CsTbSe4 [P4/nbm, No. 125] by r2SCAN meta-GGA → atomic volume 29.9 Å3/atom
Ti4Al2CN [P-3m1, No. 164] by r2SCAN meta-GGA → phonon-limited resistivity at room temperature along the most conductive direction (r2SCAN, with any spin-orbit correction) 26.42 μΩ cm
wolframite-type InNbO4 by DD-RSH-CAM with spin-orbit coupling → computed E_gap 5.85 eV
TlTaTeO6 [P312, No. 149] by r2SCAN meta-GGA → bulk modulus K 59 GPa
BaZn2(PO4)2 [P2_1/c, No. 14] by r2SCAN meta-GGA → modulus of rigidity (G) 23 GPa, Young's modulus 62 GPa
RbZnI3 [Cmc21] by r²SCAN+rVV10 → E_f -1.09 eV atom⁻¹
Hf2ZrC3 [P-3m1, No. 164] by r²SCAN with the coupling to phonons → γ (r2SCAN) 2.03 mJ/(mol K²)
BeSnAsP [Cc] by HSE06 hybrid DFT → computed Eg (direct) 1.56 eV
Na2Y2B2TeO10 [P21/c] by r²SCAN+rVV10 → modulus of rigidity (G) 47 GPa, Young's modulus 123 GPa
Cs2CdSnTe4 [I-42m, No. 121], temperature: 300 by HSE06 hybrid DFT → BTE-calculated κ_latt in the direction of easiest heat flow at room temperature (DFT-HSE06) 1.09 W/(m K), isotopically pure mean κL at room temperature (HSE06, BTE) 0.61 W/(m K), four-phonon scattering fraction for heat-carrying phonons at room temperature (BTE, HSE06) 15.2 %, phonon MFP at 50% of cumulative κL at room temperature from the HSE06 Boltzmann transport equation 8.3 nm, 300 K lattice thermal conductivity (LTC) along a from the Peierls–Boltzmann equation using HSE06 0.36 W/(m K), HSE06 phonon thermal conductivity in the b direction at room temperature from Boltzmann transport theory 0.36 W/(m K)
vacancy-ordered double perovskite Rb2PtCl6 [Fm-3m, No. 225] by Boltzmann equation in r²SCAN → fraction of the phonon thermal conductivity carried by interband tunneling at room temperature (r2SCAN BTE) 16.71 %, lattice thermal conductivity anisotropy ratio κ_max/κ_min at room temperature (BTE, r2SCAN) 1.00, κ_lat along the lowest-conductivity axis (T = 300 K, BTE, r²SCAN) 0.56 W/(m K), ⟨Γ/ω⟩ (phonon BTE, r2SCAN, 300 K) 5.53 %, isotropic average of the lattice thermal conductivity tensor at room temperature (Boltzmann transport, r2SCAN meta-GGA) 0.56 W/(m K), direction-averaged κL (r2SCAN, 300 K, 50 nm grains) 0.5 W/(m K)
Ga4SnSb2Te [I-4, No. 82], temperature: 300, grain: 20 by r²SCAN+rVV10 → lattice contribution to the c-axis thermal conductivity at room temperature from Boltzmann transport theory at the r2SCAN level 12.71 W/(m K)
ScHf2N2 [Immm, No. 71] by the Boltzmann equation for a metal (on r²SCAN's electron-phonon coupling, with PBEsol's spin-orbit correction) → r2SCAN electron mean free path at room temperature, including any spin-orbit correction 4.4 nm, ρph(300 K) 36.54 μΩ cm, ρ(300 K) for 8 nm × 8 nm wire (r2SCAN, SOC-corrected where applicable) 36.6 μΩ cm, Drude relaxation time at room temperature (r2SCAN, with any spin-orbit correction) 7.3 fs, ρ_max/ρ_min over directions (r2SCAN, SOC-corrected where applicable) 1.81, phonon-limited resistivity at room temperature along the most conductive direction (r2SCAN, with any spin-orbit correction) 26.98 μΩ cm
ScIn3S6 [I41/amd], temperature: 900, bands: hse06, carriers: holes, doping: 19 by phonons at Γ and the response to a field (r²SCAN) → zero-frequency dielectric constant ε(0) given to AMSET 13.2, effective POP energy 37 meV
ZrNiGa [P-62m] by r2SCAN meta-GGA → crystallographic density Dx 7.82 g/cm³, formation energy with respect to competing phases -46 meV per atom, atomization energy per atom 5.07 eV atom⁻¹, DOS at EF 0.29 per eV per atom
Zn2Sc2O5 [R3m, No. 160] by Boltzmann equation in r²SCAN → fraction of the phonon thermal conductivity carried by interband tunneling at room temperature (r2SCAN BTE) 3.43 %, lattice thermal conductivity anisotropy ratio κ_max/κ_min at room temperature (BTE, r2SCAN) 1.45, r2SCAN phonon thermal conductivity κph in the direction of poorest heat conduction at room temperature 8.10 W/(m K), ⟨Γ/ω⟩ (phonon BTE, r2SCAN, 300 K) 2.60 %, isotropic average of the lattice thermal conductivity tensor at room temperature (Boltzmann transport, r2SCAN meta-GGA) 10.57 W/(m K)
Ti3Ta [Imm2] by r2SCAN meta-GGA → modulus of rigidity (G) 39 GPa, Young's modulus 107 GPa
CaLaFeSbO6 [P1, No. 1] by r²SCAN+U → E_f -2.62 eV atom⁻¹
chalcopyrite BeSiAs2 [I-42d] by AMSET without the carriers' screening of phonons (r²SCAN's bands fitted to HSE06's, with spin-orbit coupling) → AMSET-calculated electron mobility μe at 600 K 250 cm²/Vs, maximum n-type power factor at 600 K (AMSET) 60.3 μW/(cm K²), n-type Seebeck coefficient S (10¹⁹ cm⁻³, 600 K, AMSET) -397 uV/K, zT_max (n-type, 600 K, assumed κ_lat) 1.68, μe (AMSET, 600 K, second-best axis) 227 cm²/Vs, polar optical phonon scattering rate of electrons in the pure crystal at 600 K 15.5 per ps
Ca3SbN [P6_3/mmc, No. 194], wavelength: 980, thickness: 1500, diameter: 30, bias: 3, gap: HSE06, bands: semilocal by a photodiode's simulation (drift-diffusion, with HSE06's gap and AMSET on r²SCAN's bands) → QE (λ = 980 nm) 0.00 %, bandwidth-efficiency product 0.00 GHz
cubic perovskite BaZrO3 by r2SCAN meta-GGA → magnetic moment per atom 0.00 μB/atom
Y3FeO6 [Cmc21] by r²SCAN+U → modulus of rigidity (G) 66 GPa, Young's modulus 172 GPa
BiPdSe [F-43m, No. 216] by r²SCAN+rVV10 → atomic volume 23.2 Å3/atom
Ag2MgGeS4 [Pc, No. 7], temperature: 600, bands: hse06, carriers: electrons, doping: 19 by perturbation theory (r²SCAN) → ε∞ used in AMSET 5.6
NbRhP [Pnma] by r2SCAN meta-GGA → E_f -0.97 eV atom⁻¹
cavoite (CaV3O7) by r²SCAN+U → E_f -2.72 eV atom⁻¹
HgTeSe2 [C2/m, No. 12] by r²SCAN+rVV10 → atomic volume 27.4 Å3/atom
Y4GeTe3 [Cmmm, No. 65] by r2SCAN meta-GGA → E_f -1.52 eV atom⁻¹
DyScSb [P4/nmm, No. 129] by r2SCAN meta-GGA → atomic volume 25.5 Å3/atom
NbMoGaC [P6_3mc, No. 186] by r2SCAN meta-GGA → E_f -0.37 eV atom⁻¹
CaZn10Al2 [Fmmm, No. 69] by r2SCAN meta-GGA → ρ(300 K) for 8 nm × 8 nm wire (r2SCAN, SOC-corrected where applicable) 23.8 μΩ cm, Drude relaxation time at room temperature (r2SCAN, with any spin-orbit correction) 9.7 fs, phonon-limited resistivity at 77 K from the Ziman formula (r2SCAN, including any spin-orbit correction) 3.17 μΩ cm, plasma frequency ωp (r²SCAN, with any spin-orbit correction) 5.49 eV, temperature coefficient of the phonon-limited resistivity at room temperature (r2SCAN, with any spin-orbit correction) 0.354 % per K, ρ_max/ρ_min over directions (r2SCAN, SOC-corrected where applicable) 1.64
Ho2Pd6Be [Fm-3m, No. 225] by r2SCAN meta-GGA → E_f -0.95 eV atom⁻¹